| formula | symmetry | case | method | remark | result | experimental value |
|---|---|---|---|---|---|---|
| AlMoVGe₃ | Cm | - | DFT (r2SCAN) | - | electronic density of states near the Fermi level (within about 0.4 eV) 0.476 states/eV per atom | - |
| carbon dioxide | P4₂/mnm | at 1 gigapascals | DFT (LDA) | doubtful | mh* (harmonic average over directions) 2.563 m_0 | - |
| TaKO₂ | P6₃/mmc | - | DFT (PBEsol) | - | B0 160 GPa | - |
| HfZrI4Cl2 | C2 | +2% biaxial strain in the (001) plane, other dimensions held | r2SCAN+D3(BJ) | - | mean nearest-neighbor separation 2.708 Å; minimum first-shell distance around Hf 2.510 Å; maximum first-shell bond length around hafnium 2.510 Å | - |
| Bi₄LiSb₃O₁₄ | C2/c | - | r2SCAN+D3(BJ) | - | low-frequency dielectric constant 29.0 | - |
| SnC₂N₂Te₂ | P-1 | - | hybrid DFT (HSE06) | doubtful: it includes the strain energy of another functional's geometry | formation energy 0.42 eV atom⁻¹ | - |
| CaTiPb2O6 | F-43m | on the lattice of CaZrPb2O6 | HSE06+BSE | - | reflectance R at λ = 589 nm 20.99 %; refractive index at 589 nm 2.691 | - |
| Ti3VC2P2 | P-6m2 | P-6m2 order with 15% unlike pairs | hybrid DFT (HSE06) | doubtful: it includes the strain energy of another functional's geometry | formation energy -1.08 eV atom⁻¹ | - |
| Zr2Ag | Cmmm | - | DFT (LDA) | - | electronic density of states near the Fermi level (within about 0.2 eV) 1.468 states/eV per atom | - |
| In4HgSe3 | P2/c | on the lattice of In4HgTe3 | DFT (r2SCAN) | - | electronic density of states near the Fermi level (within about 0.4 eV) 0.326 states/eV per atom | - |
| MoO3-II | P21/m | - | hybrid DFT (HSE06) | - | calculated energy band gap 3.19 eV | MoO3 (orthorhombic layer structure, Pbnm, Pnma): band gap = 3.05 eV (298 K) |
| anosovite-type tritantalum pentanitride | - | +3% strain applied along the [001] axis | HSE12s | - | calculated lowest direct band-gap energy E_dir 2.522 eV | - |